Computed values

r2SCAN gives an O atom (bonded to 3 In and 1 Ga at 1.93 to 2.26 Å) in amorphous InGaZnO4 (defect-free, quenched sample 8) (remark: such values missed their lab check; a learned potential made the glass) a ¹⁷O quadrupolar coupling constant C_Q of -2.11 MHz and an asymmetry parameter of the nuclear quadrupole interaction of 0.83.